Simulation summary

RPBE//r2SCAN+rVV10 run on α-cristobalite SiO2(101) with a single-silanol density of 4.9 × 10^14 cm⁻², etch step (*O)3Si(CH3) + F(g) → (*O)3Si(CH2•) + HF(g) (F• taking H), surface area of 1.63 nm² per cell (remark: r2SCAN+rVV10 missed its lab check on barriers; no saddle was found; semilocal DFT tends to lower or remove radicals' barriers) finished: maximum energy climb along the path through desorption, from any state to a later one = 0.30 eV